First-principles data

compound	symmetry	case	functional	Ir–Ir distance for the most elongated Ir–Ir neighbor pair under 0% shear strain [angstrom]	Ir–Ir distance for the most elongated Ir–Ir neighbor pair under 1.4% shear strain [angstrom]	Ir–Ir distance for the most elongated Ir–Ir neighbor pair under 3.5% shear strain [angstrom]	Ir–Ir distance for the most elongated Ir–Ir neighbor pair under 7% shear strain [angstrom]	Ir–Ir distance for the most elongated Ir–Ir neighbor pair under 10.5% shear strain [angstrom]
Ir	Fm-3m	sheared along [11-2] on (111), cell otherwise free to relax	DFT-r2SCAN	2.718	2.735	2.763	2.812	2.866